Computed values

Calculations on AlMe2Cl adsorbed on Ir(111), with a quarter layer of O in fcc hollows (2×2) (coverage 0.98 per nm², intact) with r²SCAN+rVV10 (remark: at best metastable, as a reacted form is lower in r2SCAN+rVV10) yield a shortest bond from adsorbate Cl to surface Ir of 2.42 Å, a shortest bond from adsorbate Al to surface O of 1.84 Å and a largest adsorption-induced change in Al-Cl bond length of 0.240 Å. With RPBE + dilute-defect thermodynamics, we obtain for a Ti$_{i}$ center in titanium monosilicide (Pnma) (Ti–Ti dumbbell centered on the Ti lattice site, lowest-energy dumbbell identified) (remark: not checked against measurements) an E$_{f}$^eff (300 °C, stoichiometric) of 5.81 eV, an apparent defect formation energy at 300 °C, 0.2 at.% excess Si of 7.44 eV and an apparent defect formation energy at 300 °C, 0.2 at.% excess Ti of 4.23 eV. With r²SCAN+rVV10, we obtain for β-Si$_{3}$N$_{4}$(0001) (6.0 NH$_{2}$/nm², 6.0 NH/nm²) after Cl substitution of 2.0 NH$_{2}$/nm² (1.50 nm² slab cell) (remark: from a provisional projection) a bond-averaged Cl-Si ICOHP for added Cl atoms with Si coordination number 1 of -6.95 eV and a mean Cl-Si bond order (ICOBI) for added Cl bonded to 1 Si of 0.78. With LAK on r²SCAN geometries, we obtain for an O atom (bonded to 1 In and 3 Zn; 3.38 Å from the defect) at an O vacancy (charge +2; the missing O was bonded to 1 In, 1 Ga and 1 Zn; nearest metals Ga at 2.1 Å, In at 2.5 Å, Zn at 2.5 Å, In at 3.3 Å and Ga at 3.4 Å) in amorphous InGaZnO4 of low density (4.75 g/cm³) (remark: such values missed their lab check; a learned potential made the glass) a ¹⁷O QCC (C_Q) of -1.35 MHz. Calculations on the reaction O-H* + SiMe3(NMe2) → O-SiMe3* + HNMe2 (first ligand exchange) on AlN(10-10) passivated with OH on Al and H on N, one on each top-layer atom (in-plane supercell area 0.93 nm²) with ωB97M-V//r²SCAN+rVV10 (remark: not checked against measurements) yield an adsorption energy before reaction (negative if bound) of -0.76 eV, an energy change on going from the separated reactants to the separated products of -0.96 eV, an energy change from separated reactants to products still adsorbed on the surface of -1.28 eV and a desorption energy of the gas-phase product of 0.32 eV. Calculations on a C$_{i}$ center in monoclinic hafnium(IV) oxide (overall spin moment 1 μB when the defect charge is +3, 0 μB when it is +2, metastable arrangement when it is +3) with HISS (remark: one charge is never the lowest (negative U); the host also self-traps holes; such values missed their lab check) yield an optical ionization energy (vertical) for hole detrapping from charge +3 of 3.11 eV. With PBEsol on r²SCAN geometries, we obtain for Cu at an Ta site in a-Ta$_{4}$N$_{5}$ (averaged over sites) (remark: not checked against measurements; a learned potential made the glass; some hops differ from the host atom's; only 2 sites gave a value; sites were chosen for an easy hop of the host's atom) an E$_{b}$(solute–V_Ta), neighbouring pair, positive for attraction of -0.58 eV. With r²SCAN-D4//ωB97X-D3(BJ), we obtain for the reactant-side complex on the gas-phase potential energy surface for Mo(CO)5 + Si(OH)(OSiH3)3 → MoH(OSi(OSiH3)3)(CO)5 (singlet; second reactant: a molecular model of a lone silanol; surface modeled: silica) (remark: not checked against measurements) a ΔH_298 with respect to the isolated reactants of -91.7 kJ/mol. Calculations on a Na$_{Ti}$ center in tetragonal barium metatitanate with r2SCAN (remark: the perfect host is probably unstable at 0 K) yield a number of unpaired electrons in the -2 charge state of 1 and a number of unpaired electrons in the -3 charge state of 0.0. Calculations on the band of the Si-C stretch of CH3 bonded to Si (mixed with the wag of SiH2 bonded to C and Ge; one mode per cell) at the reacting site after the step SiH3CH3(g) → SiH2CH3* + H* (at the two atoms of one dimer (bare Ge and bare Ge)) on otherwise hydrogen-saturated 2×1 silicon (001) surface (2.4 nm² per periodic cell) with rev-vdW-DF2 (remark: not checked against measurements; the product may have lower forms) yield a per-cell infrared absorption intensity for light polarized normal to the surface of 15 km/mol. With RPBE on r²SCAN geometries, we obtain for a Si$_{Nb}$ center in niobium(III) nitride (P-6m2) (Δμ$_{i}$ ≤ 0 and vacancy E$_{f}$ ≥ 0 as the only bounds on the rich limits, no limits from other compounds) (remark: not checked against measurements) a Si impurity formation energy in the Nb-rich limit, referenced to bulk Si of 3.88 eV and a Si impurity formation energy in the N-rich limit, referenced to bulk Si of 1.97 eV. With r²SCAN+rVV10, we obtain for the reaction Hf(OtBu)4 → Hf(OtBu)3* + OtBu* (Hf(OtBu)4 = tetrakis(tert-butoxo)hafnium) at a full inhibitor layer of trimethoxy(propyl)silane (bound by Si(nPr)(OMe)3 → SiC6H15O3* + ½ H2; 1.9 per nm²), less one molecule per cell, on clean Ru(0001) (in-plane cell area 1.57 nm²) (remark: not checked against measurements) a TS energy relative to separated reactants of 0.75 eV, a surface reaction barrier starting from the adsorbed state of 2.01 eV, a shift of the transition-state energy by the inhibitor, inhibited less uninhibited surface, each at its best site of 3.19 eV and an adsorbed-product state energy with respect to the isolated reactants of -0.29 eV. With r²SCAN-D4//PBE0-D3(BJ), we obtain for the gas-phase reaction InBr3 + H2S → InBr2(SH) + HBr (remark: not checked against measurements) a ΔH_298K for the reaction of 36.2 kJ/mol. Calculations on an O atom (in C9H9O3Ru; bonded to C; O-C 1.15 Å) of the adsorbed product of the step Ru(dmbd)(CO)3 → C9H9O3Ru* + H* (Ru(dmbd)(CO)3 dissociates at a C-H bond of one of the diene's methyls; dmbd = 2,3-dimethylbutadiene) on clean Pt(111) (surface coverage 0.94 nm⁻²) with r²SCAN ΔSCF on r²SCAN+rVV10 geometries (remark: not checked against measurements; the program warned about the relaxation's electronic state; the product may have lower forms) yield an initial-state part of the O 1s shift (relative to O bonded to C in gaseous Ru(dmbd)(CO)3, after adding the adsorbate-free surface's work function) of 1.32 eV. Calculations on an O atom (neighbours Zn at 1.90 Å (which has 4 O), Zn at 1.90 Å (4 O), In at 2.10 Å (5 O)) in amorphous 1:1:4 indium-gallium-zinc oxide (pristine structure from quench run 1, 1 eV line broadening, absolute energy scale set by the measured peak of ZnO) with r²SCAN with a full core hole (remark: such values missed their lab check; a learned potential made the glass) yield an O K-edge absorption onset at a cross section of 0.25 Mb of 531.65 eV, a centre of gravity of the oxygen K-edge X-ray absorption spectrum over 528–548 eV of 538.57 eV, an O K-edge XANES peak energy (peak 1 of 4) of 533.0 eV, an O K-edge NEXAFS peak energy (2nd peak out of 4) of 536.2 eV, an E$_{peak}$ (O K-edge absorption, peak 3 of 4) of 540.1 eV and a position of the 4th of 4 absorption peaks at the O K edge of 546.6 eV. Calculations on the mean line of the regular O atoms inside the amorphous SiO2 in a stack of a-Hf$_{0.5}$Zr$_{0.5}$O$_{2}$-coated a-SiO$_{2}$ with PBEsol ΔSCF on HSE06 geometries (remark: one small model of the interface; includes this model's interface dipole) yield an O 1s core-level shift with respect to the mean binding energy in the a-Hf$_{0.5}$Zr$_{0.5}$O$_{2}$ interior of 1.84 eV.